Calculated properties

Formula; Symmetry; Case; Theory; Result
Zr₈O₃N; C2/m; (111̄) slab; r2SCAN; γ_surf 1.6 J m-2
In2TeS2; I41md; -; r²SCAN+rVV10; "density 4.52 g/cc; decomposition energy ΔE_d (compound minus competing phases) 35 meV per atom; crystal binding energy relative to isolated atoms 3.41 eV per atom"
Ca₂ZrTiO₆; P2₁/m; -; r2SCAN; average volume per atom 12 Å3/atom
WTeSe; C2/m; -; r²SCAN+D4; average volume per atom 24 Å3/atom